When Nb (Im-3m) is measured, the bulk modulus is 170.2 GPa (300 K). At the DFT (r2SCAN) level, columbium (Im-3m) shows a bulk modulus K of 176 GPa.